First-principles data

HSE06 on r2SCAN geometries gives an Cu atom inserted into amorphous As₂Se₃ (charge q = +1, average of all cells) (remark: the same calculation in r2SCAN missed its lab check; a learned potential made the glass; the guest binds to a flaw of the glass in some cells) an effective migration barrier over 10 Å, measured from the lowest site of 0.78 eV.
r2SCAN on r2SCAN+rVV10 geometries predicts that an isolated slab with 8 metal-atom layers built from bulk P42/nmc Hf₀.₅Zr₀.₅O₂ in the (112) orientation (pristine surface, alternating planes of hafnium and zirconium, indexed using lattice parameters 3.6, 3.6 and 5.2 Å) (remark: not checked against measurements; the film left that phase as it relaxed, and what it became depends on the search) has a slab energy in excess of the bulk crystal divided by the total area of both surfaces of 1.525 J/m², a relative energy ΔE referenced to monoclinic P21/c bulk of 550.3 meV per cation and a magnitude of the vacuum-level offset between the two faces of 0.00 eV.
LAK on r2SCAN geometries gives a Zn atom (bonded to 4 O; 3.08 Å from the defect) at an O vacancy holding one H (charge -1; as H on metal; the missing O was bonded to 1 In, 1 Ga and 2 Zn; nearest metals Zn at 1.7 Å, Ga at 2.0 Å, Zn at 2.3 Å, In at 2.5 Å and Zn at 3.2 Å) in amorphous InGaZnO4 of low density (4.75 g/cm³) (remark: such values missed their lab check; a learned potential made the glass; it may ionize in a larger cell; metals trap two of the electrons, and in HSE06 such forms are almost never as stable as charge +1; the sign means little, as η is near 1) a nuclear quadrupole coupling constant C_Q of ⁶⁷Zn of 24.7 MHz.
ωB97M-V/SMD//B3LYP-D4 predicts that cleavage of the Sn–O bond by the oxygen atom of NH₂OH in a Sn(OH)₃-OSn(OH)₃ cluster representing SnO₂ in water (with 3 extra explicit water molecules and 1 M etchant, route where the new group first attaches to the metal) (remark: this method missed its lab check; includes the metal's uptake of water; the metal may hold too few waters; forms with a further bridge, which can be much lower, were left out) has an Eel(reactant complex) − Eel(separated reactants) of -163.8 kJ/mol, an electronic energy of the first transition state (Sn-O bond formation) relative to the separated reactants of -136.2 kJ/mol, a ΔEel(INT1, bond intact, new non-aqua ligand on the metal) vs. separated reactants of -145.2 kJ/mol, an electronic energy change from the isolated reactants to transition state 2 (2 transfers of hydrogen) of -136.4 kJ/mol, an IM2 electronic energy vs. isolated reactants (non-water ligand added to metal, target bond unbroken) of -179.8 kJ/mol and an electronic energy of TS3 (2 H transfers) relative to the separated reactants of -119.7 kJ/mol.